DFT results

formula, symmetry, case, method, remark, formation enthalpy [eV]
tetragonal Sr2CaZn3Sn4, "P-4m2, tetragonal", "neutral V_Sn center (site 1 of 3), 30-atom supercell, elemental reference states", MACE-MPA-0 (machine-learned potential), -, 0.86
hexagonal Sc3C2Sb, "P63/mmc, hexagonal", "neutral V_Sc center (6-fold site), 36-atom supercell, elemental reference states", r2SCAN+rVV10, -, 8.89
orthorhombic Y5Ru2Au, "Fmmm, orthorhombic", "neutral V_Ru center (site 1 of 2), 32-atom supercell, elemental reference states", HSE06, doubtful: it includes the strain energy of another functional's geometry, 1.25
trigonal Na2RuF6, "P-31m, trigonal", "neutral V_F center, 27-atom supercell, elemental reference states", r2SCAN, doubtful: the reference from which the result counts may be unsound, 3.74
monoclinic NaAlPO4F, "C2/c, monoclinic", "neutral V_F center, 48-atom supercell, elemental reference states", PBEsol, -, 6.63
tetragonal Mg9In2Sn, "P4/mmm, tetragonal", "neutral N_i center, 24-atom supercell, elemental reference states", r2SCAN+D3(BJ), doubtful, -2.15
Pd12In3Sn, P4/mmm, "neutral Pd vacancy (site 5 of 5), 32-atom cell, from the pure elements", PET-OMAD-S (machine-learned potential), -, 1.24
rhombohedral Th3Pt4, "R-3, rhombohedral", "neutral V_Pt center (site 2 of 3), Th-rich limit, 28-atom supercell", PBEsol, -, -0.22